DFT results

## Ce3Pb4Sn3 (space group Cmmm)
r2SCAN results
shortest Sn–Sn distance: 3.06 Å
nearest-neighbour Ce–Sn distance: 3.32 Å
shortest Pb–Pb distance: 3.32 Å
nearest-neighbour Ce–Pb distance: 3.36 Å

## YAgSe₂ (space group P3m1)
r2SCAN+rVV10 results
nearest-neighbour Ag–Se distance: 2.57 Å
nearest-neighbour Y–Se distance: 2.82 Å

## Mg₁₄CoCrO₁₆ (space group Pmmm)
r2SCAN+U results
nearest-neighbour Cr–O distance: 1.99 Å
nearest-neighbour Mg–O distance: 2.03 Å
nearest-neighbour Co–O distance: 2.11 Å

## CaTeO3 (space group Pnma)
r2SCAN results
nearest-neighbour Te–O distance: 1.88 Å
nearest-neighbour Ca–O distance: 2.36 Å

## Li₆WO₆ (space group R3̄)
r2SCAN results
nearest-neighbour Li–O distance: 1.93 Å
nearest-neighbour W–O distance: 1.93 Å

## ScAg₄In (space group F4̄3m)
r2SCAN results
shortest Ag–Ag distance: 2.72 Å
nearest-neighbour Ag–In distance: 3.20 Å
nearest-neighbour Sc–Ag distance: 3.20 Å

## Sc₅VN₆ (space group C2/m)
r2SCAN results
nearest-neighbour V–N distance: 2.15 Å
nearest-neighbour Sc–N distance: 2.19 Å

## Na2Si2Se5 (space group Cmcm)
r2SCAN+rVV10 results
nearest-neighbour Si–Se distance: 2.20 Å
nearest-neighbour Na–Se distance: 2.97 Å

## Ba₅Si₆ (space group Cmmm)
r2SCAN results
shortest Si–Si distance: 2.42 Å
nearest-neighbour Ba–Si distance: 3.42 Å

## K₂PuCl₆ (space group C2/m)
r2SCAN+U results
nearest-neighbour Pu–Cl distance: 2.60 Å
nearest-neighbour K–Cl distance: 3.14 Å

## ZrAsP (space group P4/nmm)
r2SCAN results
shortest P–P distance: 2.58 Å
nearest-neighbour Zr–P distance: 2.76 Å
nearest-neighbour Zr–As distance: 2.77 Å

## K₄CaF₆ (space group R3̄c)
r2SCAN results
nearest-neighbour Ca–F distance: 2.23 Å
nearest-neighbour K–F distance: 2.61 Å